Computed values

Formula, Symmetry, Method, Directional harmonic mean hole mass ⟨1/m_h*⟩⁻¹ [mₑ], Voigt–Reuss–Hill shear modulus [GPa], Young's modulus (Voigt–Reuss–Hill average) [GPa], Single-crystal elastic constant C11 [GPa], Single-crystal elastic constant C12 [GPa]
NaMg2Cd2P3, R-3m, DFT-PBEsol, 0.141, 27.26, 68.01, 112.4, 44.06